Simulation summary

* Pd5InAl2 (space group I4/mmm): r2SCAN, from the optical spectrum plasma energy of the free electrons 6.12 eV
* NbSe5 (space group Cmcm): r2SCAN, from the optical spectrum plasma energy of the free electrons 3.41 eV
* Ag3Se4Te (space group Cmmm), wavelength: 633, thickness: 10: PBEsol, from the optical spectrum plasma energy of the free electrons 4.78 eV
* Al8Mn4Tb (space group I4/mmm): r2SCAN, from the optical spectrum plasma energy of the free electrons 2.65 eV
* AlCuSm (space group P-62m): r2SCAN, from the optical spectrum plasma energy of the free electrons 3.04 eV
* Hf3C2N (space group Immm): r2SCAN, from the optical spectrum plasma energy of the free electrons 5.85 eV
* Ni2P3Zr2 (space group C2/m): r2SCAN, from the optical spectrum plasma energy of the free electrons 2.60 eV
* O13V6 (space group C2/m): r2SCAN, from the optical spectrum plasma energy of the free electrons 1.30 eV
* Ti4WC5 (space group R-3m): r2SCAN, from the optical spectrum plasma energy of the free electrons 4.00 eV
* Li3H2 (space group R-3m): r2SCAN+rVV10, from the optical spectrum plasma energy of the free electrons 3.68 eV
* Al4Co5Mn (space group P4/mmm): r2SCAN, from the optical spectrum plasma energy of the free electrons 3.29 eV
* B33 NiZr: r2SCAN, from the optical spectrum plasma energy of the free electrons 3.68 eV
* perovskite IrO3Sr: r2SCAN, from the optical spectrum plasma energy of the free electrons 2.18 eV
* C36 MgNi2 (space group P6_3/mmc): r2SCAN, from the optical spectrum plasma energy of the free electrons 3.48 eV
* AsMnNi (space group Pnma): r2SCAN, from the optical spectrum plasma energy of the free electrons 3.05 eV
* Hf5In4Rh2 (space group Pbam): r2SCAN, from the optical spectrum plasma energy of the free electrons 2.73 eV
* BaPd2Sn (space group Pmmn): r2SCAN, from the optical spectrum plasma energy of the free electrons 4.10 eV
* Hf5CuPb3 (space group P63/mcm): r2SCAN, from the optical spectrum plasma energy of the free electrons 2.92 eV
* GeLiPt (space group Pnma): r2SCAN, from the optical spectrum plasma energy of the free electrons 5.01 eV
* Sb3Te2 (space group R-3m): r2SCAN, from the optical spectrum plasma energy of the free electrons 5.30 eV
* As3La4S (space group Cmmm): r2SCAN+rVV10, from the optical spectrum plasma energy of the free electrons 3.33 eV
* NiAuGe2 (space group P-3m1): r2SCAN, from the optical spectrum plasma energy of the free electrons 6.26 eV
* AlMn2Pd4Sn (space group R-3m): r2SCAN, from the optical spectrum plasma energy of the free electrons 5.86 eV
* HfNTiZn (space group P6_3mc): r2SCAN, from the optical spectrum plasma energy of the free electrons 3.63 eV
* Tb2Mg (space group I4/mmm): r2SCAN, from the optical spectrum plasma energy of the free electrons 2.88 eV
* Ge2RhY (space group Cmcm): r2SCAN, from the optical spectrum plasma energy of the free electrons 5.16 eV
* beta-Nb2N (space group P-31m): r2SCAN, from the optical spectrum plasma energy of the free electrons 3.90 eV
* La4Sb2Te (space group I4/mmm): r2SCAN+rVV10, from the optical spectrum plasma energy of the free electrons 2.38 eV
* S5Y4 (space group I4/m): r2SCAN+rVV10, from the optical spectrum plasma energy of the free electrons 4.07 eV
* Co7Nb6 mu phase: r2SCAN+rVV10, from the optical spectrum plasma energy of the free electrons 2.12 eV
* La2SnZn5 (space group Cmcm): r2SCAN, from the optical spectrum plasma energy of the free electrons 2.74 eV
* Zr2Cu (space group I4/mmm): r2SCAN, from the optical spectrum plasma energy of the free electrons 3.89 eV